First-principles data

Compound, Space group, System, Functional, "Distance from the Hf atom to its nearest neighbour, S (charge +2) [Å]", Displacement of the Hf atom from the lattice site (charge +2) [Å], "Distance from the Hf atom to its nearest neighbour, S (charge +1) [Å]", Displacement of the Hf atom from the lattice site (charge +1) [Å], "Distance from the Hf atom to its nearest neighbour, S (charge 0) [Å]", Displacement of the Hf atom from the lattice site (charge 0) [Å]
Ge4SeS3, P-1, "point defect Hf(Ge), ordered compound, not a random alloy, Wyckoff site 2i, 3 × S at d_avg = 2.44 Å", hybrid DFT (HSE06), 2.52, 0.41, 2.56, 0.41, 2.49, 0.45